First-principles data

| crystal | symmetry | case | method | remark | result |
|---|---|---|---|---|---|
| cubic CaF6Rb2Zn | Fm-3m | - | HSE06+BSE | - | binding energy of the first direct exciton 2.562 eV; n at 589 nm including e–h interaction 1.517 |
| cubic AsF6Li | Fm-3m | in the unit cell of LiPF6 | HSE06+BSE | - | binding energy of the first direct exciton 3.604 eV; optical gap (lowest bright exciton) 6.040 eV; n at 589 nm including e–h interaction 1.441 |
| NBrCl | P-1 | - | G0W0+BSE | - | binding energy of the first direct exciton 1.867 eV; optical gap (lowest bright exciton) 4.226 eV; n at 589 nm including e–h interaction 1.931 |
| monoclinic MoO4Zn | P2/c | +3% uniaxial strain parallel to [001] | HSE06+BSE | - | binding energy of the first direct exciton 0.507 eV; optical gap (lowest bright exciton) 3.215 eV; n at 589 nm including e–h interaction 2.443 |
| rhombohedral GeLa2MgO6 | R-3 | at a pressure of 5 GPa | G0W0+BSE | doubtful | binding energy of the first direct exciton 0.500 eV; optical gap (lowest bright exciton) 6.434 eV; n at 589 nm including e–h interaction 2.071 |
| monoclinic ordered Rb0.5K0.5PF4 | C2 | - | HSE06+BSE | - | binding energy of the first direct exciton 2.199 eV; optical gap (lowest bright exciton) 4.038 eV; n at 589 nm including e–h interaction 1.580 |
| tetragonal BeCN2 | I-42d | - | G0W0+BSE | - | binding energy of the first direct exciton 1.059 eV; optical gap (lowest bright exciton) 5.885 eV; n at 589 nm including e–h interaction 1.920 |
| rhombohedral Cs3F4Tl | R3m | -1% (0001) biaxial strain | G0W0+BSE | - | binding energy of the first direct exciton 1.584 eV; optical gap (lowest bright exciton) 5.701 eV; n at 589 nm including e–h interaction 1.668 |